Compound & Symmetry & Case & Theory & Remark & Result \\
\hline
β-Si$_3$N$_4$ & - & H$_\text{i}$–Ti$_\text{Si}$ complex, charge -1, Cs symmetry, local vibrational mode: the 8th highest of 8, mostly of atoms other than the defect's H, in a phonon gap & r2SCAN & may lie within the host's longitudinal optical band & fractional contribution to the mode's kinetic energy from the larger contributor of 2 nitrogen atoms 2.06 Å from the defect's hydrogen 0.29; fraction of the mode's kinetic energy on an N atom 2.06 Å from the defect's H (smaller fraction of 2 such atoms) 0.25; squared amplitude of the normalized mass-weighted eigenvector on a Ti atom 1.73 Å from the defect H 0.07; normalised kinetic energy distribution (KED) weight of the N atom contributing more to the mode out of 2 nearby 0.05; modal KE fraction (nearby N, lower value of 2) 0.05; higher of the kinetic energy distribution (KED) fractions for the 2 silicon atoms 1.78 Å from the defect's hydrogen 0.04 \\
wurtzite AlN & - & (0001) film at -3% biaxial strain, lowest unconstrained path found for polarization reversal in 48 formula units & r²SCAN+rVV10 & - & transition-state volume per cation 20.25 Å3; saddle-point c/a ratio 1.714; calculated bandgap (at the transition state) 4.81 eV \\
the gas-phase dissociative electron attachment e⁻ + Zn(OH)(hfac) → Zn(hfac)⁻ + OH & - & hfac: hexafluoroacetylacetonato & r²SCAN-D4//ωB97X-D3(BJ) & not checked against measurements & thermochemical threshold E$_{th}$(0 K) 1.73 eV \\
B33 ZrNi & Cmcm & r2SCAN structure, axes a < c < b & r2SCAN & the lattice has imaginary phonons at 295 K in one or more functionals & average Fermi velocity 4.43 ×10⁵ m/s \\
the gas-phase dissociative electron attachment e⁻ + MoO2Cl(OEt) → MoO2Cl⁻ + OEt & - & - & r²SCAN-D4//ωB97X-D3(BJ) & not checked against measurements; a ground state's spin is unsure; a structure keeps a stray imaginary mode & thermochemical threshold E$_{th}$(0 K) 1.86 eV \\
the fcc Cu(111) / fcc Ir(111) junction & - & the lowest in energy of 3 small samples, listed from the bottom up, matched at 13:12 surface cells, strained by up to 1.7%, each crystal's close-packed rows turned from the last one's by 16°, with about 25% of the atoms exchanged at random between the two interfacial planes & r2SCAN & the mixing is imposed, and needn't be stable & net Bader charge per unit area of the lower Cu 3.7 e/nm²; upper iridium net Bader charge per unit area -3.7 e/nm² \\
the hcp Ru(0001) / 4 atomic planes of bcc Ta(110) / hcp Ru(0001) junction & - & listed from the bottom up, matched at 11:9:11 surface cells, strained by up to 0.1%, each crystal's close-packed rows turned from the last one's by 5° then 5° & r²SCAN + Landauer transport & this method missed its lab check on sharp joins of pure metals; an idealized interface & RA 1.32 fΩ m²; mean electron reflectance 69.0 %; G/A (Landauer) 0.5233 ×10¹⁵ S/m² \\
gaseous BClBr & - & name: bromochloroboron & ωB97M-V//ωB97X-D3(BJ) & not checked against measurements & ionisation energy (vertical) 8.48 eV; VEA 0.84 eV; adiabatic electron affinity (EA_a) 1.57 eV; vertical detachment energy of the anion 2.43 eV \\
amorphous In-Ga-Zn-O (In:Ga:Zn = 1:3:6) & - & Zn atom (bonded to 6 O; 3.48 Å from the defect) at an O vacancy (charge 0; the missing O was bonded to 2 In, 1 Ga and 1 Zn; nearest metals Zn at 1.8 Å, In at 1.8 Å, Ga at 2.3 Å, In at 2.6 Å and Zn at 3.3 Å) & r2SCAN & not checked against measurements; a learned potential made the glass; it may ionize in a larger cell; with the core hole its sign may differ & initial-state Zn 1s core-level binding energy shift relative to the Zn average in the defect-free film -0.06 eV; initial-state chemical shift of the Zn 1s XPS binding energy from the same atom's defect-free value 0.16 eV \\
F/Mo(211) (bcc) with one F adatom per cell & - & 146 Å² surface cell & LAK + Boltzmann transport & the same calculation in r2SCAN missed its lab check & diffuse scattering fraction 1 - p (0 for specular scattering) 0.459; surface-scattering contribution to the resistivity–thickness product per surface, thick-film limit, averaged over current directions 5.44 μΩ cm nm; resistivity size-effect coefficient per surface, Δρ × t, thick-film limit, transport along [1$\bar{1}$$\bar{1}$] 4.75 μΩ cm nm; resistivity size-effect coefficient per surface, Δρ × t, thick-film limit, transport along [01$\bar{1}$] 6.14 μΩ cm nm; diffuse scattering cross section per defect 13.9 Å²; Δ(ρd) at 1 defect/nm², relative to the clean surface 1.64 μΩ cm nm \\
the gas-phase reaction Ir(MeCp)(cod) → IrH(cod) + cyclo[C(CH2)CHCHCHCH] & - & cod: 1,5-cyclooctadiene & transition-state theory on ωB97M(2)//PBE0-D3(BJ) with Lindemann falloff & the same calculation in ωB97M-V missed its lab check on main-group rates; the saddle lies below the separated products & log10 of the first-order rate constant in s⁻¹ at 300 °C under 100 Pa of N$_2$ -16.9 \\
bare Ru(0001) & - & reaction Hf(NMe2)4 → C8H23HfN4* + H* (by C-H scission; Hf(NMe2)4 = tetrakis(dimethylamido)hafnium) at a full inhibitor layer of HCOOH (bound by HCOOH → CHO2* + ½ H2; 7.6 per nm²), 1.57 nm² cell, gas at 10 Pa & transition-state theory on optB88-vdW//r²SCAN+rVV10 & not checked against measurements; assumes that the H is carried off; the inhibitors move aside, over an unknown barrier; with estimated vibrations & lg(r$_{net}$ / s⁻¹) per site, competing pathways excluded, T = 150 °C -5.7; lg(r$_{net}$ / s⁻¹) per site, competing pathways excluded, T = 250 °C -5.9; lg(r$_{net}$ / s⁻¹) per site, competing pathways excluded, T = 350 °C -6.0 \\
gas-phase dissociation TiMeF3 → TiMeF2 + F & - & - & CCSD(T)//ωB97X-D3(BJ) & not checked against measurements & dissociation energy at 0 K 6.11 eV \\
dissociation of gaseous Al(SiH3)Cl2 into AlCl2 and SiH3 & - & - & CCSD(T)//ωB97X-D3(BJ) & not checked against measurements & dissociation energy at 0 K 3.04 eV \\
Nb–N bond scission in NbO(OH)2-NHNbO(OH)2 (oxidized Nb nitride surface cluster) by aqueous HF in the presence of H3O⁺ & - & 3 further explicit waters, etchant at 1 mol/L, its parts already together, a path on which the metal first binds the new group & ωB97M-V/SMD//B3LYP-D4 & this method missed its lab check; includes the metal's uptake of water; the metal may hold too few waters; forms with a further bridge, which can be much lower, were left out & G$_{rel}$ of the reactant complex (RC) at 25 °C, with the infinitely separated reactants set to zero -66.4 kJ/mol; Gibbs free energy of the first transition state (Nb-F bond formation and H transfer) relative to the separated reactants at 25 °C -62.7 kJ/mol; ΔG(INT) relative to isolated reactants (bond unbroken, new metal-bound group other than H₂O, T = 25 °C) -123.4 kJ/mol; Gibbs free energy change ΔG on going from the separated reactants to the second TS (Nb–N scission) at 25 °C -77.2 kJ/mol; ΔG of the product complex vs. separated reactants (25 °C) -180.6 kJ/mol \\
tetragonal P42/nmc phase of HfO$_2$ with Y (6.25% of cation sites) and Ti (3.12% of cation sites), charge-balanced by vacancies on 1.56% of the O sublattice & - & stress-free, one quasi-random Hf29Y2TiO63 cell & r²SCAN+rVV10 & not checked against measurements & average ion-clamped dielectric constant ε$_∞$ 4.74 \\